Relaxed structures from a DFT study of these cases:
- an O vacancy with added H near the interface of amorphous La2O3 on amorphous SiO2
- an O vacancy near the interface of amorphous La2O3 on amorphous SiO2

They can include metastable forms and reference structures, such as a clean host or a free molecule. Learned potentials proposed many of the starting structures, and made any amorphous part.

A periodic cell (La36O124Si35), relaxed in r2SCAN:
195
Lattice="11 0 0 0 11 0 0 0 26.0342" pbc="T T T"
Si 1.399 3.874 0.021
O 5.647 8.067 0.221
O 0.958 8.151 0.381
La 1.317 0.855 0.472
O 7.395 10.779 0.468
La 8.743 2.944 0.741
O 9.942 0.401 0.783
O 2.751 3.333 0.813
O 0.139 3.318 0.875
La 10.357 6.328 0.949
O 3.025 10.521 1.082
La 2.902 6.923 1.224
O 6.17 3.207 1.464
O 8.813 4.897 2.195
La 7.165 8.963 2.306
O 5.413 10.572 2.348
O 1.113 5.964 2.467
O 9.412 8.121 2.602
La 6.501 5.239 2.661
O 8.637 2.05 2.821
O 4.131 5.666 2.885
O 1.252 0.819 2.974
La 10.002 0.08 3.27
O 2.892 8.258 3.289
La 2.649 3.787 3.351
La 6.407 1.483 3.457
La 3.237 10.733 3.475
O 4.042 2.088 3.946
O 6.462 7.388 3.987
La 0.621 7.636 4.007
O 7.878 10.307 4.106
La 9.494 3.898 4.358
O 6.919 3.959 4.463
La 4.129 6.998 4.783
O 0.878 3.735 4.892
O 10.016 1.628 5.058
O 10.644 9.47 5.07
O 10.025 6.211 5.277
La 8.609 8.099 5.268
O 3.59 4.858 5.55
O 6.25 1.225 5.819
La 1.11 1.558 5.928
O 2.656 10.679 5.866
O 2.019 7.404 5.992
La 5.409 3.482 6.241
La 8.467 0.659 6.496
La 1.34 5.241 6.778
La 1.282 9.388 7.201
O 8.626 2.807 7.466
O 8.744 8.518 7.492
O 10.74 0.216 7.675
O 1.378 2.966 7.722
La 5.043 10.744 7.811
O 6.152 4.996 8.02
O 4.824 2.046 8.234
O 7.215 0.267 8.486
O 10.759 5.58 8.567
La 8.506 6.27 8.579
O 2.984 9.856 8.658
O 2.694 5.422 8.817
La 7.046 2.642 9.192
La 10.405 3.022 9.16
La 4.699 6.59 9.221
O 5.628 8.726 9.236
La 3.029 2.996 9.397
La 9.3 10.019 9.366
O 8.524 4.407 10.079
O 9.143 1.429 10.252
La 1.079 6.145 10.494
O 8.612 7.39 10.512
O 0.307 9.001 10.46
O 1.07 3.797 10.746
O 2.486 1.26 10.899
La 2.52 9.875 10.918
O 3.118 7.31 11.097
O 5.931 6.446 11.18
La 6.496 8.75 11.419
O 6.525 2.48 11.544
O 4.124 3.857 11.465
O 8.445 10.044 11.573
La 8.029 5.454 12.065
O 4.9 10.514 12.213
La 8.518 1.262 12.386
Si 5.348 3.224 12.36
La 1.956 2.66 12.601
La 10.131 8.767 12.649
O 10.681 6.309 12.718
La 4.22 6.154 12.861
O 0.046 1.501 13.103
O 4.569 2.053 13.249
O 5.914 4.455 13.23
O 1.422 9.615 13.165
O 8.888 3.513 13.278
O 1.95 5.092 13.271
O 8.133 7.624 13.415
Si 4.747 0.433 13.511
O 5.623 7.81 13.842
Si 0.584 5.678 13.908
O 9.557 10.699 14.126
O 3.339 0.14 14.28
O 6.071 0.321 14.503
Si 10.632 0.821 14.524
Si 2.033 10.2 14.525
Si 7.043 7.803 14.6
Si 9.472 3.575 14.767
O 10.789 4.548 14.78
O 0.968 6.885 14.98
O 0.948 0.181 15.277
O 9.918 2.096 15.324
O 7.304 9.176 15.438
O 3.548 6.418 15.481
O 2.535 8.954 15.452
O 8.287 4.168 15.732
O 7.282 6.63 15.713
Si 2.241 7.417 15.807
Si 6.631 10.569 15.84
O 5.62 4.738 16.24
Si 7.208 5.179 16.385
Si 4.227 5.435 16.64
O 7.71 0.469 16.664
O 5.366 10.305 16.829
O 3.067 4.348 16.964
O 2.085 7.351 17.421
O 0.944 2.915 17.743
O 4.475 6.402 17.919
Si 8.232 1.191 18.005
O 7.583 5.218 17.983
O 9.848 1.363 18.09
O 7.526 2.638 18.171
Si 2.353 3.567 18.184
Si 5.173 9.919 18.378
Si 3.34 7.443 18.454
O 3.924 8.926 18.547
O 3.399 2.418 18.621
Si 10.718 2.563 18.748
O 9.732 3.845 18.93
Si 8.111 3.978 18.878
O 6.536 9.208 18.95
O 4.844 0.265 19.223
O 7.841 0.39 19.352
O 1.954 4.557 19.417
Si 3.772 1.334 19.754
O 2.868 6.962 19.899
Si 7.587 9.932 19.955
O 2.438 0.552 20.227
O 0.344 2.166 20.203
O 9.031 9.22 20.195
O 7.571 4.078 20.401
Si 2.511 5.542 20.567
Si 1.103 0.997 21.04
O 4.412 2.175 20.99
O 3.856 4.832 21.113
O 0.068 10.772 21.11
O 0.288 8.173 21.218
Si 10.242 9.406 21.28
O 6.782 10.066 21.352
O 1.49 5.927 21.779
Si 4.402 3.528 21.869
Si 7.448 3.79 21.974
Si 1.306 7.48 22.275
O 2.818 8.123 22.265
O 8.013 2.321 22.413
O 5.88 3.843 22.41
O 1.632 1.504 22.491
O 9.533 9.454 22.723
O 8.191 4.944 22.803
Si 6.311 10.034 22.864
O 4.757 9.653 23.131
O 3.49 3.3 23.192
O 6.41 0.5 23.543
Si 3.847 8.343 23.467
Si 2.455 2.136 23.739
O 7.181 8.959 23.703
Si 7.593 1.604 23.818
O 4.859 7.132 23.798
O 0.799 7.767 23.784
O 9.07 7.105 23.89
Si 8.777 8.673 23.891
Si 8.38 5.671 24.229
O 8.844 0.808 24.494
O 3.382 1.267 24.744
O 1.362 2.905 24.675
O 0.948 10.315 24.789
O 7.037 2.667 24.867
O 6.954 6.027 24.943
O 3.029 8.639 24.856
Si 1.317 8.797 24.988
Si 5.562 6.793 25.249
O 9.252 4.899 25.301
O 9.198 9.26 25.338
La 4.897 3.384 25.664
O 1.434 5.439 25.796
Si 8.847 10.796 25.811
O 4.668 5.672 25.996
La 4.863 10.459 26.02
